Simulation summary

Crystal  Symmetry  experiment  Method  Remark  Result
MgLaSn  No. 139  -  GGA-PBEsol  -  Voigt–Reuss–Hill shear modulus 33.83 GPa; Hill-averaged Young's modulus 84.14 GPa; elastic constant C11 97.35 GPa; elastic constant C12 50.90 GPa; elastic constant C13 21.06 GPa; elastic constant C33 112.2 GPa
cubic PbF2  -  shear modulus 22.43 GPa (fluorite, single crystal, 298 K, Hill average of single-crystal constants, resonance), Young's modulus 60.6 GPa (β), C11 88.8 GPa (fluorite, single crystal), C12 47.2 GPa (fluorite, single crystal), C44 24.54 GPa (fluorite, single crystal), Poisson's ratio 0.33 (β)  PET-OMAD-S (machine-learned potential)  -  Voigt–Reuss–Hill shear modulus 19.08 GPa; Hill-averaged Young's modulus 52.33 GPa; elastic constant C11 95.65 GPa; elastic constant C12 53.61 GPa; elastic constant C44 17.89 GPa; Poisson's ratio (Hill) 0.371
Sc2O2Te  No. 164  -  SevenNet-0 (machine-learned potential)  -  Voigt–Reuss–Hill shear modulus 35.11 GPa; Hill-averaged Young's modulus 92.19 GPa; elastic constant C11 134.6 GPa; elastic constant C12 79.06 GPa; elastic constant C13 51.79 GPa; elastic constant C33 114.8 GPa
In3GaAlSb5  R3m  -  PET-OMAD-S (machine-learned potential)  -  Voigt–Reuss–Hill shear modulus 23.71 GPa; Hill-averaged Young's modulus 60.76 GPa; elastic constant C11 82.26 GPa; elastic constant C12 30.53 GPa; elastic constant C13 25.69 GPa; elastic constant C33 88.58 GPa
MoCu3Al2  P4/mmm  -  PET-OMat-S (machine-learned potential)  -  Voigt–Reuss–Hill shear modulus 45.35 GPa; Hill-averaged Young's modulus 123.3 GPa; elastic constant C11 207.3 GPa; elastic constant C12 104.1 GPa; elastic constant C13 141.9 GPa; elastic constant C33 143.9 GPa
ScHfS  No. 129  -  SevenNet-0 (machine-learned potential)  -  Voigt–Reuss–Hill shear modulus 29.45 GPa; Hill-averaged Young's modulus 80.14 GPa; elastic constant C11 117.8 GPa; elastic constant C12 85.52 GPa; elastic constant C13 72.84 GPa; elastic constant C33 172.0 GPa
In2GaPSb2  No. 115  -  GGA-PBEsol  -  Voigt–Reuss–Hill shear modulus 26.42 GPa; Hill-averaged Young's modulus 67.80 GPa; elastic constant C11 92.19 GPa; elastic constant C12 24.25 GPa; elastic constant C13 39.83 GPa; elastic constant C33 77.35 GPa
K2InBr5  No. 5  -  GGA-PBEsol  -  Voigt–Reuss–Hill shear modulus 2.80 GPa; Hill-averaged Young's modulus 7.50 GPa; Poisson's ratio (Hill) 0.338; longitudinal sound velocity v_l (polycrystalline) 1.907 km s⁻¹; polycrystalline shear wave velocity 0.944 km s⁻¹
Rb2Zn2OSeS  No. 8  -  MACE-MPA-0 (machine-learned potential)  -  Voigt–Reuss–Hill shear modulus 12.26 GPa; Hill-averaged Young's modulus 31.34 GPa; ω_max(Γ) of the simulation cell 593.9 1/cm; formation energy referenced to the C2/m phases of Rb2Zn2OS2 and Rb2Zn2OSe2 3.627 meV per atom; Poisson's ratio (Hill) 0.278; longitudinal sound velocity v_l (polycrystalline) 3.081 km s⁻¹
Ti4Al3  No. 191  -  MACE-MPA-0 (machine-learned potential)  -  Voigt–Reuss–Hill shear modulus 56.39 GPa; Hill-averaged Young's modulus 146.7 GPa; elastic constant C11 214.6 GPa; elastic constant C12 92.67 GPa; elastic constant C13 81.47 GPa; elastic constant C33 174.8 GPa
In5Ga2As7  No. 160  -  GGA-PBEsol  -  Voigt–Reuss–Hill shear modulus 28.71 GPa; Hill-averaged Young's modulus 73.95 GPa; elastic constant C11 100.2 GPa; elastic constant C12 38.50 GPa; elastic constant C13 33.31 GPa; elastic constant C33 112.2 GPa
Ga2CrN3  No. 12  -  PET-OMat-S (machine-learned potential)  -  Voigt–Reuss–Hill shear modulus 139.8 GPa; Hill-averaged Young's modulus 344.0 GPa; ω_max(Γ) of the simulation cell 599.3 1/cm; Poisson's ratio (Hill) 0.230; longitudinal sound velocity v_l (polycrystalline) 7.710 km s⁻¹; polycrystalline shear wave velocity 4.565 km s⁻¹
MnCr2S4  P-1  -  PET-OMat-S (machine-learned potential)  doubtful  Voigt–Reuss–Hill shear modulus 35.07 GPa; Hill-averaged Young's modulus 89.36 GPa; ω_max(Γ) of the simulation cell 327.4 1/cm; Poisson's ratio (Hill) 0.274; longitudinal sound velocity v_l (polycrystalline) 5.397 km s⁻¹; polycrystalline shear wave velocity 3.010 km s⁻¹
MgTiIr2  No. 225  -  r²SCAN  -  Voigt–Reuss–Hill shear modulus 124.9 GPa; Hill-averaged Young's modulus 314.2 GPa; elastic constant C11 371.5 GPa; elastic constant C12 139.2 GPa; elastic constant C44 131.1 GPa
CdSnO3  No. 167  CdSnO3 (perovskite structure, Pnma): longitudinal speed of sound 6.33 km/s (polycrystal), transverse speed of sound 3.38 km/s (polycrystal)  PET-OMat-S (machine-learned potential)  -  Voigt–Reuss–Hill shear modulus 59.84 GPa; Hill-averaged Young's modulus 158.7 GPa; ΔE relative to R-3 44.29 meV per atom; Poisson's ratio (Hill) 0.326; longitudinal sound velocity v_l (polycrystalline) 5.677 km s⁻¹; polycrystalline shear wave velocity 2.884 km s⁻¹
CaSc2O4  P21/m  -  MACE-MPA-0 (machine-learned potential)  -  Voigt–Reuss–Hill shear modulus 38.87 GPa; Hill-averaged Young's modulus 104.9 GPa; Poisson's ratio (Hill) 0.349; longitudinal sound velocity v_l (polycrystalline) 6.991 km s⁻¹; polycrystalline shear wave velocity 3.365 km s⁻¹; Θ_D (elastic) 474.1 K